Calculated properties

At the PBEsol level, a (110)-oriented slab of MgYPt2 (~7 Å thick, outermost Mg replaced by Al) shows a density of states within about 0.2 eV of the Fermi level of 0.343 states/eV per atom.
According to HSEsol, the (110) surface of Sc4PdIn3 [P4/mmm] (7.0 Å film) has a density of states within about 0.2 eV of the Fermi level of 0.619 states/eV per atom.
According to HSE06, a (100)-oriented slab of Y3Sc7 (film thickness ~8 Å, {110}-oriented with respect to the parent cubic axes, Zr in place of the outermost Sc) has a density of states within about 0.2 eV of the Fermi level of 1.172 states/eV per atom.
According to MS1, a (100)-oriented slab of Pt4Ni4Ga (around 8 Å in thickness, indices relative to the ordered structure's axes) has a density of states within about 0.2 eV of the Fermi level of 0.688 states/eV per atom, a spin polarisation near the Fermi level of -34.33 % and a largest spin moment on one atom of 0.867 μB.
At the rVV10 level, a sheet of ZrSnS2Te2 [Pm] (2 layers) shows a density of states within about 0.2 eV of the Fermi level of 0.292 states/eV per atom.
At the HSE12 level, a (100)-oriented slab of Ag5Al3 (thickness ≈ 9 Å, indexed as {103} in the underlying tetragonal cell, Cu substituted for the outermost Ag) shows a density of states within about 0.2 eV of the Fermi level of 0.273 states/eV per atom.
At the PBEsol level, V2Pt [Fmmm, #69] (remark: doubtful: it relaxed to a cell whose proportions differ from the given one's by over 8%) shows a density of states within about 0.2 eV of the Fermi level of 1.183 states/eV per atom and a mean Fermi velocity of 2.871 10⁵ m/s.
According to rev-vdW-DF2, the (100) surface of MgPdGa [I4mm] (8.1 Å film) has a density of states within about 0.2 eV of the Fermi level of 0.352 states/eV per atom.
According to PBEsol, Mg4SnSb [P4/mmm, #123] has a density of states within about 0.2 eV of the Fermi level of 0.427 states/eV per atom.
According to HSE12s, the (110) face of CaMgYZn [P4mm, #99] (film thickness 10.1 Å) has a density of states within about 0.2 eV of the Fermi level of 0.645 states/eV per atom.
At the HSE06 level, a (100) film of TaV5C4 (about 12 Å thick (on the ordered crystal's own axes), with Nb for the outermost V) shows a density of states within about 0.2 eV of the Fermi level of 0.350 states/eV per atom.
At the SG4 level, Mg4Au3In [R-3m, #166] shows a density of states within about 0.2 eV of the Fermi level of 0.281 states/eV per atom.
At the optB86b-vdW level, the (11-20) face of RuCoNi2 [R-3m, #166] (film thickness 7.6 Å) shows a density of states within about 0.2 eV of the Fermi level of 1.582 states/eV per atom, a spin polarisation near the Fermi level of -37.23 % and a largest spin moment on one atom of 1.861 μB.
According to MS-PBEl, a (110)-oriented slab of Pd3In2Sb (around 12 Å in thickness, indices relative to the ordered structure's axes) has a density of states within about 0.2 eV of the Fermi level of 0.465 states/eV per atom.
At the PBEsol level, the (110) face of In8Sn [I4/mmm, #139] (film thickness 6.8 Å) (remark: doubtful) shows a density of states within about 0.2 eV of the Fermi level of 0.396 states/eV per atom.
At the PBEsol level, BaMgAu [P4/nmm, #129] shows a density of states within about 0.2 eV of the Fermi level of 0.736 states/eV per atom.